DFT results

delafossite copper indium oxide, neutral antisite In on the Cu sublattice (In_Cu), 28-atom cell, μ_i = μ_i(pure element) by DFT (PBE) -> defect formation energy 0.11 eV
Co2NiSi6 (P-3m1), (11-20) surface, slab thickness = 3.8 Å by DFT (r2SCAN) -> density of states within about 0.2 eV of the Fermi level 0.476 states/eV per atom